N vacancy in a stack of monoclinic HfO2(010) between TiN(001) electrodes with 3.7 more O per nm², at a depth of 4.2 Å into the electrode from interface 1, bonded to 6 Ti, 9.4×10¹³ cm⁻² by LAK (remark: one site in one model; includes a wider rearrangement of the stack; only its sign was checked against measurements) → change in electron barrier height, ΔΦB,n (positive = higher EWF) 0.11 eV
interstitial oxygen in amorphous indium gallium zinc oxide (In:Ga:Zn = 10:1:1), site whose q = 0 optimized structure is a peroxide, cation distances 2.28 and 2.28 Å (both In) for one O, 1.92 Å (Ga), 2.23 Å (In) and 2.60 Å (In) for the other by HSE06 (remark: a learned potential made the glass; not checked against measurements, and a related check on crystals missed; a single hole may be bound too weakly; one site in one model; includes a lasting rearrangement of the glass) → E_CBM - E(0/1-) 0.32 eV, E_CBM - E(1-/2-) 0.91 eV, E(0/1-) - E_VBM 1.71 eV, E(1-/2-) - E_VBM 1.12 eV
first intermediate in the aqueous cleavage of the Si-O bond of Si(NHSiH3)2(OH)-OSiH3 (a cluster model of silicon oxynitride) by H3PO4, 3 further explicit waters, etchant at 1 mol/L, associative path; at this point: adduct by B3LYP-D4/C-PCM → Si-O bond distance (bond to the leaving group) 1.680 Å
single Cu adatom on Ru(0001) covered by one pseudomorphic Co layer by transition-state theory on PBEsol (remark: not checked against measurements; the added element's arrangement is assumed) → site-to-site jump frequency per path along the easiest direction at 25 °C 5.3e+10 s⁻¹
Si0.5Ge0.5(100)-(2×1), with one Cl on each dimer atom, etch step (*Ge)GeCl3 + Cl(g) → *Ge• + GeCl4(g) (Cl• breaking the last Ge-Ge back bond; once the site has reacted with 2 Cl2), at a site where one Ge atom starts bonded to Cl at 2.17, Cl at 2.17, Cl at 2.18, Ge at 2.57 Å, 1.22 nm² cell by r²SCAN+rVV10 (remark: this method missed its lab check on barriers; a lower path may exist; includes the strain of a crowded layer; one random arrangement of the alloy; semilocal DFT tends to lower or remove radicals' barriers; without the halogen atom's spin-orbit coupling) → ETS − E_separated reactants 0.03 eV
reaction MoH2Cp2* → MoHCp2* + H* on Mo(111) by optB88-vdW//rev-vdW-DF2 (remark: the same calculation in rev-vdW-DF2 missed its lab check; it probably has a faster way to split) → forward activation barrier from the adsorbed reactant 0.13 eV, ETS relative to the gas-phase reactant -3.41 eV
am-Al2O3 with a surface OH concentration of 7.2 per nm², surface O atom (bonded to H and 2 Al; donating an H bond to O; 2.5 Å below the adsorbate-free surface's top heavy atom) beside intact adsorbed pyrrole, surface coverage 0.90 nm⁻² by HSE06 ΔSCF on r²SCAN+rVV10 geometries (remark: one small patch, and a learned potential made the glass; the surface is metastable, as it has a lower form; a bond of the surface opens) → O 1s XPS peak position on a binding-energy scale zeroed at the adsorbate-free surface's vacuum level and calibrated with one measured line 537.70 eV, O 1s BE shift from the substrate signal 1.71 eV
a Ga dangling bond (backed by three As) with added H near the interface of Al2O3 on In0.5Ga0.5As(110), 0.8 Å into the In0.5Ga0.5As from interface 2, the lower (110) face of In0.5Ga0.5As against Al2O3 by r²SCAN (remark: one site in one model; a lower structure may be missing; not checked against measurements) → energy released on binding a free H atom, with the defect in charge state 0 both before and after 3.09 eV, binding energy with respect to free atomic hydrogen (positive if favorable) for a Fermi level at the In0.5Ga0.5As valence band edge 2.18 eV, energy gain on capture of a neutral H atom from vacuum (Fermi level at the centre of the In0.5Ga0.5As gap, positive if exothermic) 2.27 eV, energy cost of removing the bound H as a free atom with EF at the conduction band edge of In0.5Ga0.5As 2.37 eV
polar orthorhombic Hf0.5Zr0.5O2 (Pca2₁) with N on 3.12% of anion sites, charge-compensated by vacancies on 1.56% of O sites, (001) layer biaxially strained by +2%, one Hf16Zr16O61N2 quasirandom cell, no configurational averaging by r²SCAN+rVV10 → mean Bader net atomic charge on hafnium 2.72 e, mean Bader net atomic charge on zirconium 2.67 e, mean Bader net atomic charge on oxygen -1.36 e, mean Bader net atomic charge on nitrogen -1.70 e
β-Ga2O3 (C2/m), C on O's site next to Cl on O's site, charge +1, on the O site with 3 Ga at 1.84 to 1.94 Å, atom: Ga with 4 O at 1.93 to 2.32 Å, 1 C at 1.95 Å and 1 Cl at 2.42 Å, 1.9 Å from the defect by PBEsol ΔSCF on r²SCAN geometries (remark: such values missed their lab check, which had only other elements) → Ga 2p BE shift referenced to the same crystallographic site in the pristine host 0.16 eV, Ga 2p binding energy minus its site-averaged value in the defect-free lattice 0.09 eV
near-interfacial oxygen vacancy in the HfSiO4/Si(001) system, interface 2 (bottom Si(001) face against a-HfSiO4), d = 5.7 Å into the HfSiO4, site bonded to 2 Si atoms by HSE06 (remark: one site in one model) → net spin moment, q = +1 1 μB, shortest distance between Si atoms on opposite sides of the vacancy, charge state +1 3.49 Å, Hirshfeld spin on the main spin-bearing atom, Si, q = +1 0.59 μB
orthorhombic RhSi (#62), Pt_Si defect by r²SCAN + defect scattering theory (remark: not checked against measurements; only the initial slope, as a whole at.% may add far less) → direction-averaged residual resistivity per atomic percent in the dilute limit 281 μΩ cm per at.%, specific residual resistivity along the a axis (dilute limit) 622 μΩ cm per at.%, residual resistivity increase per at.% of defects along [010], dilute limit 51.4 μΩ cm per at.%, c-axis residual resistivity per atomic percent in the dilute limit 169 μΩ cm per at.%
an extra H atom in amorphous MoN, in one cell, at the highest saddle of the easiest endless path, with nearby atoms N 1.39, Mo 1.91, Mo 1.91 Å away, without zero-point energy by RPBE on rescaled r²SCAN geometries (remark: not checked against measurements; an unconverged hop may be higher; for H in metallic glasses such barriers are mostly above the measured ones; a learned potential made the glass) → activation energy of permeability (per atom, from H2 gas) 0.98 eV, activation energy for diffusion 1.18 eV
the aqueous cleavage of the Si-O bond of Si(CH3)(OH)2-OSiH3 (a cluster model of a low-k organosilicate) by NH2OH (by its O), 3 further explicit waters, etchant at 1 mol/L, associative path by PBE0-D3(BJ)/SMD//B3LYP-D4 (remark: this method missed its lab check) → Gibbs free energy of the reactant complex relative to the separated reactants at 25 °C 13.5 kJ mol⁻¹, ΔG of TS1 for Si-O bond formation at 25 °C with respect to the separate reactants 55.5 kJ mol⁻¹, Gibbs free energy change for forming the intermediate adduct from the separated reactants at 25 °C 51.7 kJ mol⁻¹, Gibbs free energy of TS2 (Si–O bond cleavage) relative to the separated reactants at 25 °C 95.3 kJ mol⁻¹, ΔG(separated reactants → product complex) at 25 °C 36.2 kJ mol⁻¹
amorphous SiO2 film surface with an areal OH density of 4.1/nm², reaction O-H* + RuCp2 → O-Ru(C5H5)* + CpH (RuCp2 = bis(cyclopentadienyl)ruthenium) at a full inhibitor layer of acetic acid (bound by AcOH + OH* → C2H3O2* + H2O; 3.4 per nm²), less one molecule per cell,, simulation cell cross-section 1.45 nm² by optB88-vdW//r²SCAN+rVV10 (remark: not checked against measurements; one patch of a glass that a learned potential made; the slab has a lower form) → energy of the transition state with respect to the separated reactants 1.28 eV, activation barrier relative to the adsorbed state 2.11 eV, shift of the transition-state energy by the inhibitor, inhibited less uninhibited surface, each at its best site 1.03 eV, ΔE, separated reactants → adsorbed products 0.30 eV, net reaction energy with reactants and products at infinite separation 1.57 eV
P-site-doped InP (F-43m) with 3.1×10²⁰ Te atoms per cm³ (1.56% of that sublattice), periodic impurity array (q = 0), undoped r2SCAN+rVV10 latt. params., w/o SOC by LAK on r²SCAN geometries (remark: not checked against measurements; the sampled k-points may miss some valleys) → Fermi level position above the CBM 0.720 eV
dissociative electron ionisation of an isolated OsBr4 molecule giving neutral OsBr3, Br⁺ and 2 outgoing electrons by r²SCAN-D4//ωB97X-D3(BJ) (remark: not checked against measurements; a ground state's spin is unsure) → 0 K thermochemical limit for the reaction 14.56 eV
clean, atomically flat fcc Cu(210), primitive in-plane cell by LAK + Boltzmann transport (remark: the same calculation in r2SCAN missed its lab check) → drift-momentum loss fraction 1 − p on electron scattering (specular = 0) 0.514, Δρ·d per surface, thick-film limit, averaged over current directions 6.54 μΩ cm nm, (ρ_film − ρ0)·t/2 for a thick film with two identical surfaces, j ∥ [001] 7.64 μΩ cm nm, (ρ_film − ρ0)·t/2 for a thick film with two identical surfaces, j ∥ [1-20] 5.44 μΩ cm nm, fraction of drift momentum lost in electron scattering, 1 - p, before relaxation (0 if specular) 0.528, excess resistivity × film thickness per surface, thick-film limit, assuming completely diffuse surface scattering 12.72 μΩ cm nm
zinc blende BAs, Ge_B defect, chemical potentials referenced to the elemental phases by r²SCAN with HSE06 band edges (remark: not checked against measurements) → defect formation energy with EF halfway between the VBM and CBM 2.13 eV, favored charge state for the Fermi level at the gap center 1 e
indium gallium zinc oxide (R3m), B substituting for Zn, ordered structure, +1 charge state, defect concentration 1×10²⁰ cm⁻³, 300 K, RTA, electron-phonon scattering neglected by HSE06 (partly with r²SCAN force constants) + T-matrix and Boltzmann transport (remark: the same calculation in r2SCAN missed its lab check on dopants that give free carriers; the defect's scattering is probably a little low; the real, disordered material conducts heat much less well) → frequency below which phonons contribute 50% of κL 1.3 THz, phonon mean free path at 50% cumulative thermal conductivity 300 nm
non-crystalline In–Ga–Zn oxide with [In]:[Ga]:[Zn] = 1:1:4, Zn atom (bonded to 5 O; 3.84 Å from the defect) at an O vacancy holding two H (charge +2; as one H on metal and a hydroxyl; the missing O was bonded to 2 Ga and 1 Zn; nearest metals Ga at 1.8 Å, Zn at 1.9 Å, Ga at 2.0 Å, Ga at 3.2 Å and Ga at 3.4 Å) by LAK on r²SCAN geometries (remark: such values missed their lab check; a learned potential made the glass; the sign means little, as η is near 1) → ⁶⁷Zn C_Q -29.2 MHz
bare W(110) surface, reaction [C2H3O2]* + Hf(MeCp)2Me(OMe) → Me* + [C2H3O2]Hf(MeCp)2(OMe)* (Hf(MeCp)2Me(OMe) = methoxo(methyl)bis(methylcyclopentadienyl)hafnium) at a full inhibitor layer of acetic acid (bound by AcOH → C2H3O2* + ½ H2; 7.4 per nm²), simulation cell cross-section 1.48 nm² by rev-vdW-DF2//r²SCAN+rVV10 (remark: not checked against measurements; from a constrained structure, not a true saddle) → energy of the transition state with respect to the separated reactants 6.72 eV
gaseous ZnMe(iBu), name: isobutyl(methyl)zinc by r²SCAN-D4//ωB97X-D3(BJ) (remark: this method's mean absolute error is over its lab check's limit) → vertical ionisation energy (VIE) 8.55 eV
HfF4 (100), reaction HfBr3* + F* + SiBr4(g) → HfBr4* + SiFBr3(g) at a top Hf atom (originally bonded to 6 F), 1.52 nm^2 surface supercell by rev-vdW-DF2//r²SCAN+rVV10 (remark: not checked against measurements; a state may be metastable) → reaction energy for uptake of the ligand 0.27 eV